Compound & Space group & System & Method & Remark & Result \\
\hline
C2 Cs1 Cu1 & P42/mmc & point defect N(C), 1/16 substitution & HSE06 & - & calculated maximum bandgap in the neighbourhood of the Fermi energy 2.471 eV; calculated electronic gap between occupied and empty levels 0.000 eV \\
InGaNSb & Pmn21 & (100) surface, 9.6 Å film & HSE06 & - & calculated lowest direct bandgap 1.069 eV \\
Ir1 La1 Sb1 & P31m & neutral point defect V(Ir) (next to 6 La and 3 Sb), 27 atoms/cell & r²SCAN & - & density of states N(E) averaged over approximately E_F ± 0.4 eV 0.458 states/eV per atom \\
cubic lanthanum(III) oxide & Ia-3 & point defect Sr(La) (site 1 of 2), 1/16 substitution & MACE-MPA-0 (machine-learned potential) & - & substitution energy 2.7 eV \\
Cd1 Mg1 Te4 Zn2 & P3m1 & point defect Bi(Te) (next to 4 Zn), 1/16 substitution & HSE06 & - & calculated electronic gap between occupied and empty levels 0.000 eV \\
Pd1 Sr2(1 0 1) slab & I4/mcm & d_slab = 12.7 Å & r²SCAN & - & WF 2.6 eV \\
Hf3Ir3GaGe2 & P-62m & - & GGA-PBEsol & - & K_0 215 GPa \\
O6 Sn1 Ta2(1 1 0) slab & C2/m & d_slab = 7.1 Å & GGA-PBEsol & - & ionisation energy 5.7 eV \\
Ba1 Pt1 Sr1 & F-43m & - & SevenNet-l3i5+D3(BJ) (machine-learned potential) & - & K_0 32 GPa \\
Tl2Pd3Se4 & Fmmm & Mg substituting for Tl, 1 in 8 & r²SCAN & - & substitution energy 0.6 eV \\
Cl1 Cs5 F4 & C2/m & neutral point defect V(F) (site 1 of 2), 30 atoms/cell & r²SCAN & - & net spin magnetisation per cell 1 μB; maximum spin magnetic moment on a single atom 0.024 μB \\
L12 NbRu3 & Pm-3m & point defect Ta(Nb), 1/8 substitution & r²SCAN & - & a-axis length 3.872 Å; average nearest-neighbor distance at the 12-coordinate dopant site 2.735 Å; change in cell volume per atom 0.001 % \\
Ba & - & (0001) film, about 14 Å thick, with Ca for the outermost Ba & r²SCAN & - & WF 2.6 eV \\
TaNb9 & P4/mmm & (101) surface, 6.4 Å film & r²SCAN & - & average nearest-neighbour interatomic distance 2.723 Å; slab thickness between the outermost nuclei 5.396 Å; shortest interatomic distance d_min 2.684 Å \\
Cs2 Mg1 Sn1 & Cmcm & - & vdW-DF & doubtful: the gap is so narrow that the bands may be inverted & conduction-band effective mass 0.13 m₀ \\
Ba2 O6 Ru1 Ti1 & P4/mmm & - & optB88-vdW & - & density of states N(E) averaged over approximately E_F ± 0.4 eV 0.371 states/eV per atom \\
Au1 Co2 Zr2(1 0 0) slab & P4/mbm & d_slab = 6.9 Å & GGA-PBEsol & - & γ_surf 2.2 J/m² \\
S1 Se3 Zr2 & Pmn21 & - & r²SCAN+D3(BJ) & - & orientationally averaged effective hole mass (harmonic average) 0.314 m₀ \\
LaPdZnGa2 & I-4m2 & (100) surface, 4.3 Å film & HSE06 & - & density of states N(E) averaged over approximately E_F ± 0.2 eV 0.568 states/eV per atom \\
C4 Si1 Ta1 Ti6 & P-6m2 & neutral point defect V(Ta), 48 atoms/cell & LDA & - & density of states N(E) averaged over approximately E_F ± 0.4 eV 0.427 states/eV per atom \\
CaLa2Pt2 & P4/mbm & (100) surface, 4.0 Å film & GGA-PBEsol & - & γ_surf 1.0 J/m² \\
Ti3NbC2N2 & Cmmm & neutral Ti vacancy (next to 2 C and 4 N), 32-atom cell, from the pure elements & r²SCAN & - & defect formation energy 4.0 eV \\
Hg1 Zr1 & P4/mmm & - & r²SCAN & - & density of states N(E) averaged over approximately E_F ± 0.4 eV 0.916 states/eV per atom; elastic constant C11 113.5 GPa; elastic constant C12 115.2 GPa; elastic constant C13 96.63 GPa; elastic constant C33 162.9 GPa; elastic constant C44 70.13 GPa \\
rubidium orthosilicate & P-1 & - & r²SCAN & - & E_form -2.2 eV per atom \\